| formula | symmetry | functional | result |
|---|---|---|---|
| BaPt<sub>2</sub>Si<sub>4</sub> | I4/mmm | DFT-r2SCAN | Ba 5d contribution to N(E<sub>F</sub>) in states per eV per Ba atom 0.41; Pt 5d contribution to N(E<sub>F</sub>) in states per eV per Pt atom 0.31; Si 3p contribution to N(E<sub>F</sub>) in states per eV per Si atom 0.41 |
| Rb<sub>2</sub>YPaSe<sub>4</sub> | P2/m | r2SCAN+rVV10 | Y 4d contribution to N(E<sub>F</sub>) in states per eV per Y atom 0.32; Pa 6d contribution to N(E<sub>F</sub>) in states per eV per Pa atom 0.71; Pa 5f contribution to N(E<sub>F</sub>) in states per eV per Pa atom 2.05; Se 4p contribution to N(E<sub>F</sub>) in states per eV per Se atom 0.035 |
| MgIn | R-3m | DFT-r2SCAN | In 5s contribution to N(E<sub>F</sub>) in states per eV per In atom 0.10; In 5p contribution to N(E<sub>F</sub>) in states per eV per In atom 0.44 |
| Ti<sub>4</sub>CrGe<sub>3</sub> | I4/mcm | DFT-r2SCAN | Ti 3d contribution to N(E<sub>F</sub>) in states per eV per Ti atom 0.85; Cr 3d contribution to N(E<sub>F</sub>) in states per eV per Cr atom 0.58; Ge 4s contribution to N(E<sub>F</sub>) in states per eV per Ge atom 0.009; Ge 4p contribution to N(E<sub>F</sub>) in states per eV per Ge atom 0.070 |
| PtAgAu4 | Cmc21 | DFT-r2SCAN | Pt 5d contribution to N(E<sub>F</sub>) in states per eV per Pt atom 0.50; Ag 4d contribution to N(E<sub>F</sub>) in states per eV per Ag atom 0.053; Au 5d contribution to N(E<sub>F</sub>) in states per eV per Au atom 0.10 |
| Ba<sub>2</sub>PtGa<sub>5</sub> | Cmcm | DFT-r2SCAN | Ba 5d contribution to N(E<sub>F</sub>) in states per eV per Ba atom 0.24; Pt 5d contribution to N(E<sub>F</sub>) in states per eV per Pt atom 0.13; Ga 4s contribution to N(E<sub>F</sub>) in states per eV per Ga atom 0.033; Ga 4p contribution to N(E<sub>F</sub>) in states per eV per Ga atom 0.26 |
| CuZrTiSe<sub>4</sub> | Imma | DFT-r2SCAN | Cu 3d contribution to N(E<sub>F</sub>) in states per eV per Cu atom 0.081; Zr 4d contribution to N(E<sub>F</sub>) in states per eV per Zr atom 0.48; Ti 3d contribution to N(E<sub>F</sub>) in states per eV per Ti atom 1.76; Se 4p contribution to N(E<sub>F</sub>) in states per eV per Se atom 0.093 |
| MgTi2Co2Ir2Al | P-4m2 | DFT-r2SCAN | Ti 3d contribution to N(E<sub>F</sub>) in states per eV per Ti atom 0.36; Co 3d contribution to N(E<sub>F</sub>) in states per eV per Co atom 0.27; Ir 5d contribution to N(E<sub>F</sub>) in states per eV per Ir atom 0.20; Al 3p contribution to N(E<sub>F</sub>) in states per eV per Al atom 0.16 |
| hexagonal MnNiGe | P63/mmc | DFT-r2SCAN | Mn 3d contribution to N(E<sub>F</sub>) in states per eV per Mn atom 0.28; Ni 3d contribution to N(E<sub>F</sub>) in states per eV per Ni atom 0.34; Ge 4s contribution to N(E<sub>F</sub>) in states per eV per Ge atom 0.027; Ge 4p contribution to N(E<sub>F</sub>) in states per eV per Ge atom 0.20 |
| Ni12IrPt3 | P4/mmm | DFT-r2SCAN | Ni 3d contribution to N(E<sub>F</sub>) in states per eV per Ni atom 1.35; Ir 5d contribution to N(E<sub>F</sub>) in states per eV per Ir atom 0.93; Pt 5d contribution to N(E<sub>F</sub>) in states per eV per Pt atom 0.49 |
| BaPd3As | P4/nmm | DFT-r2SCAN | Ba 5d contribution to N(E<sub>F</sub>) in states per eV per Ba atom 0.17; Pd 4d contribution to N(E<sub>F</sub>) in states per eV per Pd atom 0.45; As 4s contribution to N(E<sub>F</sub>) in states per eV per As atom 0.015; As 4p contribution to N(E<sub>F</sub>) in states per eV per As atom 0.75 |
| CaGdPt<sub>2</sub> | P4/mmm | DFT-r2SCAN | Ca 3d contribution to N(E<sub>F</sub>) in states per eV per Ca atom 0.26; Gd 5d contribution to N(E<sub>F</sub>) in states per eV per Gd atom 0.47; Gd 4f contribution to N(E<sub>F</sub>) in states per eV per Gd atom 0.022; Pt 5d contribution to N(E<sub>F</sub>) in states per eV per Pt atom 0.14 |